{"formula": "Ga8Se3S5", "sg": "P3m1", "case": "neutral v_S (site 3 of 5), 48-atom cell", "xc": "DD-r²SCANH", "calculated max. energy gap near EF [eV]": 1.644, "calculated electronic gap between occupied and empty levels [eV]": 1.644}
{"formula": "Cs2MgBrCl3", "sg": "Immm", "xc": "MACE-MPA-0+D3(BJ) (machine-learned potential)", "Hill-averaged shear modulus GH [GPa]": 8.90, "Young's modulus (Voigt–Reuss–Hill average) [GPa]": 23.38, "highest Γ-point phonon frequency of the simulation cell [cm⁻¹]": 256.6, "mixing energy relative to Cs2MgCl4 and Cs2MgBr4 in the I4/mmm structure [meV/atom]": 15.49, "isotropic Poisson ratio (VRH)": 0.313, "isotropic aggregate VP [km s⁻¹]": 3.093}
{"formula": "GaAlP2", "sg": "P3m1", "case": "neutral v_Al (site 3 of 4), 48-atom cell, from the pure elements", "xc": "GGA-PBEsol", "remark": "doubtful", "formation energy E_f [eV]": 4.93}
{"formula": "PbCdSn2Se3S", "sg": "Cm", "xc": "GGA-PBEsol", "ρ_calc [g/cm³]": 6.773, "mean nearest-neighbor separation [Å]": 2.846, "unit cell dimension a [Å]": 13.64, "lattice parameter b [Å]": 4.152, "c-axis length [Å]": 7.260, "conventional unit-cell parameter β [degrees]": 99.80}
{"formula": "TaTi5WCo5", "sg": "Imm2", "xc": "MACE-MPA-0 (machine-learned potential)", "volume [Å³ per atom]": 13.9}
{"formula": "TaWSi4", "sg": "C2/m", "case": "neutral v_Ta, 36-atom cell", "xc": "r²SCAN", "electronic DOS in a window of about ±0.4 eV centered on the Fermi energy [states/eV per atom]": 0.279}
{"formula": "Nb5Ru", "sg": "P4/mmm", "case": "neutral Ru vacancy, 24-atom cell, Nb-rich", "xc": "SCAN", "remark": "doubtful: it includes the strain energy of another functional's geometry", "formation energy E_f [eV]": 2.19}
{"formula": "(101) Au4Cu surface", "sg": "I4/mmm", "case": "8.5 Å film", "xc": "GGA-PBEsol", "γ_surf [J/m²]": 1.33, "expt.": "Cu0.2Au0.8 (alloy): mean surface energy = 1.14 J/m² (1123 K)"}
{"formula": "AgAl5", "sg": "P-3m1", "case": "Pb_Al (site 1 of 3), 1 in 20", "xc": "r²SCAN+rVV10", "electronic DOS in a window of about ±0.4 eV centered on the Fermi energy [states/eV per atom]": 0.364}
{"formula": "Cr2Pd5Pt", "sg": "I4/mmm", "xc": "r²SCAN-L", "remark": "not the ground state", "electronic DOS in a window of about ±0.4 eV centered on the Fermi energy [states/eV per atom]": 1.212, "electron spin polarization in an energy window around EF [%]": 43.70, "maximum atom-resolved spin moment [μB]": 2.998}
{"formula": "TiNi2Cu", "sg": "Pmmn", "case": "Mg substituting for Ti, 1 in 8", "xc": "r²SCAN", "electronic DOS in a window of about ±0.4 eV centered on the Fermi energy [states/eV per atom]": 0.551}
{"formula": "SrIrCuZn", "sg": "R3m", "case": "neutral Cu_Zn, 32-atom cell, from the pure elements", "xc": "HSE06", "remark": "doubtful: it includes the strain energy of another functional's geometry", "formation energy E_f [eV]": 0.72}